According to r2SCAN+rVV10, Li2EuSe2 (P-3m1) has a maximum local moment m_max of 6.86 Bohr magnetons, a saturation magnetization of 0.74 T and a lowest energy among non-FM spin configurations, referenced to FM of 0.0 meV per magnetic atom.